DFT results

According to DFT-r2SCAN, MgZr₂Ta₃C₆ (magnesium zirconium tantalum carbide) [C2/m, monoclinic] has a formation energy of -0.6 eV/atom.
At the DFT-HSE06 level, CsPrPdO₃ (cesium praseodymium palladium oxide) [C2/m, monoclinic] (remark: 4f levels left out) shows a calculated least direct gap of 2.54 eV and a calculated band gap with spin-orbit coupling of 2.23 eV.
At the r2SCAN+rVV10 level, Mg2Hg8SeS9 [P-4m2] shows a density of 6.64 g/cm³, an energy above competing phases of 49 meV/atom and a cohesive energy of 2.48 eV/atom.
At the DFT-r2SCAN level, Fe3Co3Si2 [Pn-3m] shows a shear modulus of 126 GPa and a Young's modulus of 323 GPa.
At the r2SCAN0 level, BaPd₇ClF₁₅ [Pm, monoclinic] shows a formation energy of -1.9 eV/atom.
At the r2SCAN+rVV10 level, ordered Ba₁.₅Sr₀.₅C₃ [P1, triclinic] shows a magnetic moment of 0.0 μB/atom.
According to r2SCAN+rVV10, Ba3AlO3NHF [Pnma] has a formation energy of -2.7 eV/atom.
At the DFT-r2SCAN level, Ti₂TaC₃ (titanium tantalum carbide) [Cmmm, orthorhombic] shows a formation energy of -0.9 eV/atom.